| formula | symmetry | case | method | theoretical electronic band gap [eV] |
|---|---|---|---|---|
| Be2Al2Si2P3N3 | P1 | - | HSE06 | 1.67 |
| In2Ga2BN5 | R3m, No. 160 | - | HSE06 | 1.49 |
| Mg5Pd | P-62m, No. 189 | - | revTPSS | 0.00 |
| ZrAuIn | F-43m, No. 216 | - | LAK | 0.73 |
| HfFe4Au | F-43m, No. 216 | - | HISS | 0.00 |
| ordered Sn0.5Si0.5S2 | I-4, No. 82 | with the lattice vectors of GeSiS4 | HSE06 | 3.24 |
| AlB2As3 | I-4m2, No. 119 | under 7.5 GPa pressure | r²SCAN | 0.77 |
| ordered Hf0.5Ti0.5Ni3 | Cmmm, No. 65 | - | HISS | 0.00 |
| LiSr2AuO4 | P4/mmm | - | HSE06 | 2.93 |
| BaCaGe4O10 | P1 | - | HISS | 5.27 |
| Co8N | Fm-3m | - | PBEsol+SOC | 0.00 |
| InLaCuGa2 | I-4m2, No. 119 | - | SOGGA11 | 0.00 |